Calculated properties

Li2PbTeO6 (R3) by r²SCAN → mass per unit volume 6.76 g/cm3, E_hull (compound itself excluded from the hull) 9 meV atom⁻¹, atomisation energy per atom 3.99 eV atom⁻¹
InLu₂ (P6₃/mmc) by r²SCAN → formation enthalpy -0.41 eV atom⁻¹
BeCe₃Li₃B₂ (P6̄2m) by r²SCAN → bulk resistivity at room temperature 246.5 μΩ·cm
W₂ZrB₄ (Immm), wavelength: 633, thickness: 10 by GGA-PBEsol → CIELAB yellow-blue coordinate b* 5, chroma in the L*a*b* color space 5, flat-surface solar absorptance 37 %, luminous transmittance in daylight (10 nm film) 20 %, energy width of the hyperbolic regime 0.00 eV, ΔR between polarizations at 633 nm 3 points